Simulation summary

## CsCuK₄O₂Se (P4/mmm, no. 123), nitrogen on the oxygen site (N_{O}), on 1 of 8 sublattice sites
PBEsol results
substitutional energy: 4.42 eV